Calculated properties

Crystal  Space group  Case  Theory  Remark  Result  expt.
ZnGeAs2  -  (110)-oriented slab, ~8 Å thick, outermost As replaced by P  LDA  -  ionization energy 5.23 eV  -
PtCuAl4  #97  neutral copper antisite on the aluminum site, 24-atom supercell  r2SCAN  -  density of states within about 0.4 eV of the Fermi level 0.350 states/eV per atom  -
MoW3P4Br4  -  free-standing 2D crystal  PBEsol  doubtful: it includes the strain energy of another functional's geometry  energy of mixing from MoPBr and WPBr as such sheets -2.555 meV/atom  -
Pb2SeTe  R-3m  (11-20) surface, 4.4 Å film  PBEsol  -  mean distance to the nearest neighbour 2.871 Å; distance between the film's outermost nuclei 2.362 Å; shortest distance between two atoms 2.821 Å  -
AlIn5N3P3  #157  -  PBE  -  density 5.137 g/cm³; mean distance to the nearest neighbour 2.225 Å; lattice constant a 6.553 Å; lattice constant c 6.397 Å; mean distance from Al to its nearest neighbour 2.002 Å; mean distance from In to its nearest neighbour 2.268 Å  -
MgZn3S2Se2  #42  -  PET-OMat-S+D3(BJ) (machine-learned potential)  -  energy of mixing from Zn2SSe and Mg2SSe in the P-4m2 structure 8.137 meV/atom  -
Ru5Si3  #55  -  LDA  -  formation energy -0.47 eV/atom  -
TiTaSi4 (110) surface  #22  slab thickness = 8.3 Å  r2SCAN  -  mean distance to the nearest neighbour 2.509 Å; distance between the film's outermost nuclei 7.239 Å; shortest distance between two atoms 2.465 Å  -
ordered Ge0.8Si0.2  #12  neutral vacancy on the germanium sublattice (site 1 of 4), 30-atom supercell  LDA  doubtful  net spin moment of the cell 0.000 μB  -
ScGa3O6  #8  -  PBE  doubtful: it includes the strain energy of another functional's geometry  formation energy -2.15 eV/atom  -
ThGe2 (001) surface  #63  slab thickness = 9.9 Å  r2SCAN+SOC  -  work function 3.63 eV  -
Cu3Al  #59  -  PBE  -  formation energy -0.19 eV/atom  Cu3Al (phase not stated): formation enthalpy = -16.8 kcal/mol (298 K)
Si2CO6  #5  -  PBEsol+D3(BJ)  -  computed widest gap near the Fermi level 6.208 eV; computed gap between filled and empty levels 6.208 eV  -
Sn3S2Se4  #146  free-standing 2D crystal, 1-layer  HSE06@PBE  -  computed band gap 1.57 eV  -
CdHg5Te6  #1  -  PBEsol  -  lattice constant a 4.526 Å; lattice constant b 7.794 Å; lattice constant c 11.08 Å; density 8.682 g/cm³; mean distance to the nearest neighbour 2.743 Å; mean distance from Cd to its 4 nearest neighbours 2.865 Å  -
Cs2InAlBrCl5  #107  -  PBE  -  energy of mixing from Cs2InAlBr6 and Cs2InAlCl6 in the Fm-3m structure 0.374 meV/atom; highest zone-centre vibration of the computed cell 319.5 cm⁻¹  -